crystal & case & method & remark & preferred charge state for a Fermi level at the valence band top of amorphous Y₂O₃ [e] & q(E_F = E_CBM), a-Y₂O₃ [e] \\
\hline
O vacancy near the amorphous Y₂O₃/amorphous SiO₂ interface & 2.7 Å into the amorphous Y2O3 from interface 1, at a site bonded to 4 Y & HISS & one site in one model; shallow levels aren't counted; the defect moves or rebonds away from this site; a lower structure may be missing & 2 & -2 \\